DFT-r2SCAN predicts that a hydroxyl's O at interstitial H (charge +1) in a-InGaZnO4 at a low density of 4.75 g/cm³ (remark: such values missed their lab check; a learned potential made the glass; some sites aren't minima in HSE06; some sites include a lasting rearrangement of the glass) has an average magnitude of C_Q = e²qQ/h for ¹⁷O across 33 sites of 5.87 MHz, a minimum absolute nuclear quadrupole coupling constant C_Q of oxygen-17 among 33 sites of 3.62 MHz, an unsigned ¹⁷O QCC (C_Q), max. over 33 sites of 7.84 MHz and a 1σ scatter of absolute ¹⁷O C_Q values over 33 sites of 1.08 MHz.
LAK on r²SCAN geometries predicts that the O atom (of those within 4 Å) whose 1s level changes most at an O vacancy (charge +2) in In-Ga-Zn oxide (amorphous, 5:1:6 metal atomic ratio) (remark: such values missed their lab check; a learned potential made the glass; some sites aren't minima in HSE06; some sites include a lasting rearrangement of the glass) has a mean abs(C_Q) of ¹⁷O over 5 sites coordinated by 1 In, 1 Ga and 2 Zn of 2.61 MHz and a mean absolute nuclear quadrupole coupling constant C_Q of oxygen-17 across the 5 sites bonded to 1 indium and 3 zinc neighbours of 2.13 MHz.
HSE06 on r²SCAN geometries predicts that the O atom (of those within 4 Å) whose 1s level changes most at an O vacancy (charge +2) in a-InGaO (In:Ga = 2:1) (remark: such values missed their lab check; a learned potential made the glass; some sites aren't minima in HSE06; some sites include a lasting rearrangement of the glass) has a magnitude of the ¹⁷O quadrupole coupling constant C_Q (e²qQ/h), mean of 5 sites bonded to 3 In of 5.54 MHz, a mean absolute nuclear quadrupole coupling constant C_Q of oxygen-17 across the 6 sites bonded to 3 indium and 1 gallium neighbours of 3.39 MHz and a mean absolute nuclear quadrupole coupling constant C_Q of oxygen-17 across the 4 sites bonded to 1 indium and 2 gallium neighbours of 5.87 MHz.
DFT-r2SCAN predicts that the O atom (of those within 4 Å) whose 1s level changes most at an O vacancy holding one H (charge +1) in a-InZnO (In:Zn = 1:1) (remark: such values missed their lab check; a learned potential made the glass; some sites aren't minima in HSE06; some sites include a lasting rearrangement of the glass) has an average magnitude of C_Q = e²qQ/h for ¹⁷O across 21 sites of 2.93 MHz, a minimum absolute nuclear quadrupole coupling constant C_Q of oxygen-17 among 21 sites of 1.55 MHz, an unsigned ¹⁷O QCC (C_Q), max. over 21 sites of 5.33 MHz, a 1σ scatter of absolute ¹⁷O C_Q values over 21 sites of 0.99 MHz, a mean absolute nuclear quadrupole coupling constant C_Q of oxygen-17 across the 7 sites bonded to 2 indium and 2 zinc neighbours of 2.84 MHz and a mean absolute nuclear quadrupole coupling constant C_Q of oxygen-17 across the 7 sites bonded to 3 indium and 1 zinc neighbours of 2.55 MHz.
LAK on r²SCAN geometries predicts that the O atom (of those within 4 Å) whose 1s level changes most at an O vacancy (charge +2) in a-GaZnO (Ga:Zn = 5:1) (remark: such values missed their lab check; a learned potential made the glass; some sites include a lasting rearrangement of the glass) has an average magnitude of C_Q = e²qQ/h for ¹⁷O across 35 sites of 5.05 MHz, a minimum absolute nuclear quadrupole coupling constant C_Q of oxygen-17 among 35 sites of 2.30 MHz, an unsigned ¹⁷O QCC (C_Q), max. over 35 sites of 7.04 MHz, a 1σ scatter of absolute ¹⁷O C_Q values over 35 sites of 1.29 MHz, a mean absolute nuclear quadrupole coupling constant C_Q of oxygen-17 across the 6 sites bonded to 2 gallium and 1 zinc neighbours of 5.19 MHz and a magnitude of the ¹⁷O quadrupole coupling constant C_Q (e²qQ/h), mean of 20 sites bonded to 3 Ga of 5.78 MHz.
DFT-r2SCAN gives the O atom (of those within 4 Å) whose 1s level changes most at interstitial H (charge -1) in In-Ga-Zn oxide (amorphous, 1:4:1 metal atomic ratio) (remark: such values missed their lab check; a learned potential made the glass; some sites include a lasting rearrangement of the glass; most sites probably have a lower form) a mean absolute nuclear quadrupole coupling constant C_Q of oxygen-17 across the 3 sites bonded to 2 indium and 1 gallium neighbours of 5.43 MHz, a mean absolute nuclear quadrupole coupling constant C_Q of oxygen-17 across the 4 sites bonded to 1 indium and 2 gallium neighbours of 4.27 MHz and a mean abs(C_Q) of ¹⁷O over 4 sites coordinated by 1 In, 2 Ga and 1 Zn of 2.71 MHz.
HSE06 on r²SCAN geometries predicts that the O atom (of those within 4 Å) whose 1s level changes most at an O vacancy holding one H (charge +1) in a-InZnO (In:Zn = 1:2) (remark: such values missed their lab check; a learned potential made the glass; some sites include a lasting rearrangement of the glass) has an average magnitude of C_Q = e²qQ/h for ¹⁷O across 21 sites of 3.23 MHz, a minimum absolute nuclear quadrupole coupling constant C_Q of oxygen-17 among 21 sites of 1.20 MHz, an unsigned ¹⁷O QCC (C_Q), max. over 21 sites of 5.90 MHz, a 1σ scatter of absolute ¹⁷O C_Q values over 21 sites of 1.51 MHz, a mean absolute nuclear quadrupole coupling constant C_Q of oxygen-17 across the 4 sites bonded to 2 indium and 1 zinc neighbours of 5.19 MHz and a mean absolute nuclear quadrupole coupling constant C_Q of oxygen-17 across the 7 sites bonded to 2 indium and 2 zinc neighbours of 2.23 MHz.
LAK on r²SCAN geometries gives the O atom (of those within 4 Å) whose 1s level changes most at an O vacancy holding two H (charge 0) in a-InGaO (In:Ga = 3:1) (remark: such values missed their lab check; a learned potential made the glass) an average magnitude of C_Q = e²qQ/h for ¹⁷O across 8 sites of 3.30 MHz, a minimum absolute nuclear quadrupole coupling constant C_Q of oxygen-17 among 8 sites of 1.62 MHz, an unsigned ¹⁷O QCC (C_Q), max. over 8 sites of 5.46 MHz and a 1σ scatter of absolute ¹⁷O C_Q values over 8 sites of 1.66 MHz.
HSE06 on r²SCAN geometries gives the O atom (of those within 4 Å) whose 1s level changes most at an O vacancy (charge 0) in amorphous In-Zn oxide (In:Zn = 2:1) (remark: such values missed their lab check; a learned potential made the glass; some sites may ionize in a larger cell; some sites aren't minima in HSE06; some sites include a lasting rearrangement of the glass) a magnitude of the ¹⁷O quadrupole coupling constant C_Q (e²qQ/h), mean of 5 sites bonded to 4 In of 2.70 MHz.
HSE06 on r²SCAN geometries gives the O atom (of those within 4 Å) whose 1s level changes most at an O vacancy (charge 0) in In-Ga-Zn oxide (amorphous, 2:3:1 metal atomic ratio) (remark: such values missed their lab check; a learned potential made the glass; some sites may ionize in a larger cell; some sites include a lasting rearrangement of the glass) an average magnitude of C_Q = e²qQ/h for ¹⁷O across 32 sites of 4.23 MHz, a minimum absolute nuclear quadrupole coupling constant C_Q of oxygen-17 among 32 sites of 1.11 MHz, an unsigned ¹⁷O QCC (C_Q), max. over 32 sites of 5.86 MHz, a 1σ scatter of absolute ¹⁷O C_Q values over 32 sites of 1.17 MHz, a mean absolute nuclear quadrupole coupling constant C_Q of oxygen-17 across the 6 sites bonded to 2 indium and 1 gallium neighbours of 4.62 MHz and a mean abs(C_Q) of ¹⁷O over 3 sites coordinated by 2 In, 1 Ga and 1 Zn of 2.37 MHz.
DFT-r2SCAN predicts that the O atom (of those within 4 Å) whose 1s level changes most at an O vacancy (charge 0) in a-GaZnO (Ga:Zn = 2:1) (remark: such values missed their lab check; a learned potential made the glass; some sites include a lasting rearrangement of the glass) has an average magnitude of C_Q = e²qQ/h for ¹⁷O across 32 sites of 4.95 MHz, a minimum absolute nuclear quadrupole coupling constant C_Q of oxygen-17 among 32 sites of 2.10 MHz, an unsigned ¹⁷O QCC (C_Q), max. over 32 sites of 7.04 MHz, a 1σ scatter of absolute ¹⁷O C_Q values over 32 sites of 1.09 MHz, a mean absolute nuclear quadrupole coupling constant C_Q of oxygen-17 across the 11 sites bonded to 2 gallium and 1 zinc neighbours of 5.33 MHz and a magnitude of the ¹⁷O quadrupole coupling constant C_Q (e²qQ/h), mean of 13 sites bonded to 3 Ga of 5.22 MHz.
DFT-r2SCAN predicts that a hydroxyl's O at interstitial H (charge +1) in amorphous In-Ga-Zn oxide (In:Ga:Zn = 3:2:1) (remark: such values missed their lab check; a learned potential made the glass; some sites include a lasting rearrangement of the glass) has a mean absolute nuclear quadrupole coupling constant C_Q of oxygen-17 across the 8 sites bonded to 2 indium and 1 gallium neighbours of 5.19 MHz, a mean absolute nuclear quadrupole coupling constant C_Q of oxygen-17 across the 4 sites bonded to 2 indium and 1 zinc neighbours of 5.13 MHz and a mean absolute nuclear quadrupole coupling constant C_Q of oxygen-17 across the 5 sites bonded to 1 indium and 1 gallium neighbours of 5.85 MHz.
LAK on r²SCAN geometries predicts that a hydroxyl's O at interstitial H (charge -1; with two electrons trapped on metals) in amorphous In-Ga-Zn oxide (In:Ga:Zn = 4:2:3) (remark: such values missed their lab check; a learned potential made the glass; most sites may ionize in a larger cell; some sites include a lasting rearrangement of the glass; most sites are probably less stable than at charge +1) has a mean absolute nuclear quadrupole coupling constant C_Q of oxygen-17 across the 6 sites bonded to 2 indium and 1 zinc neighbours of 5.60 MHz.
LAK on r²SCAN geometries gives the O atom (of those within 4 Å) whose 1s level changes most at an O vacancy holding one H (charge +1) in In-Ga-Zn oxide (amorphous, 1:3:2 metal atomic ratio) (remark: such values missed their lab check; a learned potential made the glass; some sites include a lasting rearrangement of the glass) a mean absolute nuclear quadrupole coupling constant C_Q of oxygen-17 across the 3 sites bonded to 1 indium and 2 gallium neighbours of 4.81 MHz and a mean abs(C_Q) of ¹⁷O over 3 sites coordinated by 1 In, 2 Ga and 1 Zn of 3.01 MHz.
HSE06 on r²SCAN geometries predicts that the O atom (of those within 4 Å) whose 1s level changes most at an O vacancy holding one H (charge +1) in In-Ga-Zn oxide (amorphous, 5:1:3 metal atomic ratio) (remark: such values missed their lab check; a learned potential made the glass; some sites aren't minima in HSE06; some sites include a lasting rearrangement of the glass) has an average magnitude of C_Q = e²qQ/h for ¹⁷O across 18 sites of 3.47 MHz, a minimum absolute nuclear quadrupole coupling constant C_Q of oxygen-17 among 18 sites of 1.29 MHz, an unsigned ¹⁷O QCC (C_Q), max. over 18 sites of 5.85 MHz, a 1σ scatter of absolute ¹⁷O C_Q values over 18 sites of 1.39 MHz and a mean absolute nuclear quadrupole coupling constant C_Q of oxygen-17 across the 4 sites bonded to 3 indium and 1 zinc neighbours of 2.23 MHz.
LAK on r²SCAN geometries predicts that the O atom (of those within 4 Å) whose 1s level changes most at an O vacancy holding one H (charge +1) in amorphous Ga-Zn oxide (Ga:Zn = 1:5) (remark: such values missed their lab check; a learned potential made the glass; some sites include a lasting rearrangement of the glass) has an average magnitude of C_Q = e²qQ/h for ¹⁷O across 22 sites of 3.68 MHz, a minimum absolute nuclear quadrupole coupling constant C_Q of oxygen-17 among 22 sites of 1.48 MHz, an unsigned ¹⁷O QCC (C_Q), max. over 22 sites of 5.75 MHz, a 1σ scatter of absolute ¹⁷O C_Q values over 22 sites of 1.17 MHz, a mean absolute nuclear quadrupole coupling constant C_Q of oxygen-17 across the 7 sites bonded to 1 gallium and 2 zinc neighbours of 4.75 MHz and a mean absolute nuclear quadrupole coupling constant C_Q of oxygen-17 across the 7 sites bonded to 1 gallium and 3 zinc neighbours of 2.68 MHz.